Simulation summary

2H-WS2 (P63/mmc) with Sn on 4.17% of the W sites (7.7×10²⁰ cm⁻³), bulk layered crystal, periodic array of neutral dopants, at the undoped r2SCAN+rVV10 lattice, no spin-orbit coupling by r²SCAN on r²SCAN+rVV10 geometries (remark: not checked against measurements; its carriers are neither clearly free nor bound; the valence band edge is ill-defined) -> energy shift upon doping of the lowest component of the split valence band maximum -0.580 eV, Bloch spectral weight of the lowest level of the split VBM 9 %, energy of the second-lowest VBM-derived level in the doped crystal relative to the undoped VBM -0.054 eV, spectral weight in the next-to-lowest level arising from valence band edge splitting 80 %
ZnSe (F-43m) with Na replacing 1.56% of the Zn atoms (3.4×10²⁰ cm⁻³), neutral dopants on a regular lattice, r2SCAN cell of the dopant-free crystal, SOC off by LAK on r²SCAN geometries (remark: not checked against measurements) -> energy shift upon doping of the lowest component of the split valence band maximum -0.265 eV, Bloch spectral weight of the lowest level of the split VBM 8 %, energy of the second-lowest VBM-derived level in the doped crystal relative to the undoped VBM 0.054 eV, spectral weight in the next-to-lowest level arising from valence band edge splitting 90 %
2H-MoTe2 (P63/mmc) substitutionally doped with antimony to 5.4×10²⁰ cm⁻³ (2.08% of the tellurium sites), bulk layered material, ordered neutral dopants, lattice constants fixed at pristine r2SCAN+rVV10 values, SOC neglected by LAK on r²SCAN+rVV10 geometries (remark: not checked against measurements) -> energy shift upon doping of the lowest component of the split valence band maximum -0.312 eV, Bloch spectral weight of the lowest level of the split VBM 11 %, energy of the second-lowest VBM-derived level in the doped crystal relative to the undoped VBM 0.092 eV, spectral weight in the next-to-lowest level arising from valence band edge splitting 88 %
Si3Ge (P-4m2) with Ga on 1.56% of the Ge sites (1.9×10²⁰ cm⁻³), ordered alloy, periodic array of neutral dopants, at the undoped r2SCAN lattice, no spin-orbit coupling by LAK on r²SCAN geometries (remark: not checked against measurements) -> energy shift upon doping of the lowest component of the split valence band maximum -0.237 eV, Bloch spectral weight of the lowest level of the split VBM 7 %, energy of the second-lowest VBM-derived level in the doped crystal relative to the undoped VBM 0.050 eV, spectral weight in the next-to-lowest level arising from valence band edge splitting 92 %
3C-SiC (F-43m) containing 3.0×10²¹ cm⁻³ of substitutional Mg_Si (6.25% of the Si sublattice), neutral dopants on a regular lattice, r2SCAN cell of the dopant-free crystal, SOC off by TASK on r²SCAN geometries (remark: not checked against measurements; its carriers are neither clearly free nor bound; the valence band edge is ill-defined) -> doping-induced shift of the lowest level of the split valence band edge (minority spin) -0.385 eV, spectral weight of the lowest-energy component of the split valence band maximum in the minority-spin channel 45 %, ΔE on doping, 2nd-lowest split VBM level (minority spin) 0.687 eV, spectral weight of the second-lowest VBM-derived level (minority spin) 51 %
cubic BN (F-43m) doped with C on 3.12% of the B sites (2.7×10²¹ cm⁻³), periodic impurity array (q = 0), undoped r2SCAN latt. params., site sym. 3m, w/o SOC by r2SCAN (remark: not checked against measurements) -> doping-induced shift of the lowest level of the split valence band edge (minority spin) -0.913 eV, spectral weight of the lowest-energy component of the split valence band maximum in the minority-spin channel 9 %, ΔE on doping, 2nd-lowest split VBM level (minority spin) -0.066 eV, spectral weight of the second-lowest VBM-derived level (minority spin) 65 %, doping-induced shift of the third-lowest split valence-band-edge level in the minority-spin channel 0.488 eV, relative spectral weight of the third-lowest level of the split VB edge, minority spin 23 %
SiGe (F-43m) with Zn replacing 3.12% of the Si atoms (7.3×10²⁰ cm⁻³), neutral dopants arranged periodically in an ordered alloy, fixed undoped r2SCAN cell, without spin-orbit interaction by r2SCAN (remark: not checked against measurements) -> energy shift upon doping of the lowest component of the split valence band maximum -0.644 eV, Bloch spectral weight of the lowest level of the split VBM 15 %, energy of the second-lowest VBM-derived level in the doped crystal relative to the undoped VBM 0.258 eV, spectral weight in the next-to-lowest level arising from valence band edge splitting 83 %
AlAs (F-43m) with Si on 6.25% of the As sites (1.4×10²¹ cm⁻³), periodic array of neutral dopants, at the undoped r2SCAN lattice, no spin-orbit coupling by r2SCAN (remark: not checked against measurements) -> energy shift upon doping of the lowest component of the split valence band maximum -0.501 eV, Bloch spectral weight of the lowest level of the split VBM 14 %, energy of the second-lowest VBM-derived level in the doped crystal relative to the undoped VBM 0.247 eV, spectral weight in the next-to-lowest level arising from valence band edge splitting 85 %